Simulation summary

SevenNet-0 (machine-learned potential) gives the neutral point defect V_Si in elemental silicon (supercell size: 32 atoms, reference: pure elements) an E_f of 2.17 eV. Experimentally, Si (Fd-3m) has a vacancy formation energy of 3.6 eV (error 0.5 eV).
DFT (PBE) predicts that the neutral point defect V_Ti (6-fold site) in BST 50/50 (P4mm) (supercell size: 40 atoms, reference: pure elements) has an E_f of 14.23 eV.
PBEsol+D3(BJ) gives the neutral point defect V_Li (site 2 of 2) in hexagonal dilithium peroxide (32-atom cell, O-rich growth conditions) an E_f of 0.44 eV.
optB86b-vdW gives the neutral point defect Se_Mo in MoWSe4 (P-6m2) (referenced to the elemental phases, 24 atoms per supercell, biaxial ε∥ = -1.2% in (0001)) (remark: doubtful: it includes the strain energy of another functional's geometry) an E_f of 5.42 eV.